Simulation summary

According to transition-state theory on HSE06-D3(BJ)//r²SCAN+rVV10, the reaction Si-H* + GaMe3 → Si-GaMe2* + CH4 (ligand exchange on a hydrogen-ended surface) on Si(111):H (one H per top-layer Si) (cell area 1.15 nm²) (remark: not checked against measurements) has a log10 of the rate constant of crossing the barrier in s⁻¹ (from the adsorbed state, 300 °C) of 1.3 and a log10 of the rate constant of crossing the barrier in s⁻¹ (from the adsorbed state, 400 °C) of 2.8.